DFT results

The reaction RuO4 → RuO4* (in which the surface's Si-N bond parts) at a full inhibitor layer of pivalic acid (bound by tBuCOOH + NH2* → C5H9O2* + NH3; 3.4 per nm²), less one molecule per cell, on amorphous Si3N4 with 4.3 NH2 and 4.3 NH per nm² (1.16 nm² cell) was studied in r2SCAN+rVV10 (remark: not checked against measurements; from a constrained structure, not a true saddle; its edge-sharing tetrahedra may be unusually reactive; one patch of a glass that a learned potential made; the slab has a lower form), where its saddle-point energy relative to the isolated reactants equals 5.78 eV, its activation barrier from the adsorbed state equals 6.53 eV and its inhibitor-induced shift in transition-state energy (inhibited minus uninhibited surface, each at its best site) equals 5.38 eV.
The reaction Si-CH3 + HCl → Si-Cl + CH4 of one molecule with one Si-CH3 bond in OSG (SiCOH) with one methyl group per three Si atoms (modeled as Si30C10O55H30) (at a typical Si–C linkage of 1.84 Å, target Si bonded to 3 O and 1 C, leaving C to 3 H and 1 Si, with Si–C–X angles of 107°, 113° and 114°) was studied in r2SCAN+rVV10 (remark: barely checked against measurements; the glass is a bond-switching model; probably about 0.2 eV too low, to judge by coupled cluster on molecules), where its transition state energy ETS (referenced to the free gas and pristine glass) equals 1.68 eV and its activation energy Ea from the lowest-energy pre-reaction state at the bond equals 2.08 eV.
Within rev-vdW-DF2//r2SCAN+rVV10, the reaction [C4H9O3P]H* + HfCp2Me2 → [C4H9O3P]Hf(C5H5)2Me* + CH4 (HfCp2Me2 = bis(cyclopentadienyl)dimethylhafnium) at a full inhibitor layer of butylphosphonic acid (bound by BuPO3H2 → PC4H10O3* + ½ H2; 5.4 per nm²), less one molecule per cell, on clean W(110) (A = 1.48 nm² per cell) (remark: not checked against measurements; the reference layer relaxed to a lower form) is found to have a saddle-point energy relative to the isolated reactants of 1.70 eV, a reaction energy before product desorption, relative to the separated reactants of 1.37 eV and an energy of the separated products relative to the separated reactants of 0.92 eV.
Within HSE06-D3(BJ)//r2SCAN+rVV10, the reaction [C5H9O2]* + MoO2Cl2 → Cl* + [C5H9O2]MoO2Cl* at a full inhibitor layer of pivalic acid (bound by tBuCOOH + OH* → C5H9O2* + H2O; 3.6 per nm²) on amorphous Al2O3 with 7.2×10¹⁴ OH/cm² (A = 1.11 nm² per cell) (remark: not checked against measurements; a higher saddle may lie on the way; an unconfirmed saddle; one patch of a glass that a learned potential made; the slab has a lower form) is found to have a saddle-point energy relative to the isolated reactants of 1.82 eV and an activation barrier from the adsorbed state of 2.21 eV.